First-principles data

[MACE-MPA-0 (machine-learned potential)] cubic Mg3P4Sb2 (P-43m, cubic), ε_biax = +3.6% in the (001) plane, all other strains zero: elastic strain energy = 21.12 meV atom⁻¹, mean in-plane stress (negative in compression) = 3.537 GPa
[GGA-PBEsol] tetragonal C2Co6MgTi (P4/mmm, tetragonal), +2% strain along the [100] axis, no transverse cell relaxation (remark: doubtful): elastic strain energy = 5.557 meV atom⁻¹
[PET-OMAD-S (machine-learned potential)] monoclinic C3Ta2W (C2/m, monoclinic), -0.5% biaxial strain parallel to (001): elastic strain energy = 0.891 meV atom⁻¹, mean in-plane stress (negative in compression) = -2.614 GPa
[GFN1-xTB (tight binding)] MoSSe, two-dimensional crystal, ε_biax = -1.5% in plane: elastic strain energy = 4.562 meV atom⁻¹, mean in-plane 2D stress (positive = tensile) = -1.577 N/m
[SevenNet-0 (machine-learned potential)] tetragonal BaHf2O6Pb (P4/mmm, tetragonal), ε_biax = +1.6% in the (001) plane, all other strains zero: elastic strain energy = 8.979 meV atom⁻¹, mean in-plane stress (negative in compression) = 5.898 GPa
[LDA] Ga4Se3S (P3m1), -3.6% biaxial strain in the (0001) plane: elastic strain energy = 26.34 meV atom⁻¹, mean in-plane stress (negative in compression) = -5.296 GPa
[LDA] CaMoS2Cl (I-4m2), -3% uniaxial strain along [100] (remark: doubtful): elastic strain energy = 4.549 meV atom⁻¹
[rigid-ion Morse (force field)] tetragonal Ba2O9Sn3Sr (P4/mmm, tetragonal), +1.5% biaxial strain parallel to (001): elastic strain energy = 5.551 meV atom⁻¹, mean in-plane stress (negative in compression) = 4.170 GPa
[PET-OMat-S (machine-learned potential)] monoclinic SeSnTeZn (Pm, monoclinic), -3% biaxial strain parallel to (001): elastic strain energy = 9.610 meV atom⁻¹, mean in-plane stress (negative in compression) = -1.762 GPa
[WC] triclinic As2BiO10Sb (P-1, triclinic), -1% biaxial strain parallel to (100): elastic strain energy = 0.957 meV atom⁻¹, mean in-plane stress (negative in compression) = -1.093 GPa
[PET-MAD-S 1.6+D3(BJ) (machine-learned potential)] cubic ordered HgSe0.75S0.25 (P-43m, cubic), -1.2% biaxial strain parallel to (001): elastic strain energy = 0.803 meV atom⁻¹, mean in-plane stress (negative in compression) = -0.362 GPa
[PET-OMat-S (machine-learned potential)] 27R-SiC (R3m), -0.8% uniaxial strain along [1-100]: elastic strain energy = 0.938 meV atom⁻¹, axial stress under uniaxial loading (tensile positive) = -3.648 GPa
[LDA] orthorhombic In4SSe2Te (Fmm2, orthorhombic), -1.5% biaxial strain parallel to (001): elastic strain energy = 2.863 meV atom⁻¹, mean in-plane stress (negative in compression) = -1.178 GPa
[PET-OMat-S (machine-learned potential)] monoclinic Pb4SSeTe2 (C2/m, monoclinic), +1.5% [100] uniaxial strain: elastic strain energy = 0.860 meV atom⁻¹, axial stress under uniaxial loading (tensile positive) = 0.548 GPa
[PET-OMat-S (machine-learned potential)] trigonal Al6CoNiRu (P-3m1, trigonal), -1% biaxial strain parallel to (0001): elastic strain energy = 1.609 meV atom⁻¹, mean in-plane stress (negative in compression) = -1.667 GPa
[LDA] ZnCd3O4 (P-43m), -1% biaxial strain in the (111) plane: elastic strain energy = 1.327 meV atom⁻¹, mean in-plane stress (negative in compression) = -1.465 GPa